r2SCAN+D3 gives a-As5Ge38S8Se49 (remark: a learned potential made the glass) a calculated gap without tail states of 1.528 eV.